Computed values

Calculations on copper thiochromite (CuCr2S4) [P2/m, No. 10] with LDA (remark: doubtful: it includes the strain energy of another functional's geometry) yield an energy per atom referenced to the I41/amd structure of 104.8 meV per atom. With PBE+D3(BJ), we obtain for P-gold monobromide an energy per atom referenced to the I41/amd structure of -20.00 meV per atom.